DFT results

thortveitite-type magnesium pyroarsenate / LDA / calculated largest eigenvalue gap in the neighborhood of the Fermi level 3.279 eV / calculated energy gap between occupied and unoccupied states 3.279 eV
half-Heusler YNiBi / revPBE / calculated largest eigenvalue gap in the neighborhood of the Fermi level 0.276 eV / calculated energy gap between occupied and unoccupied states 0.276 eV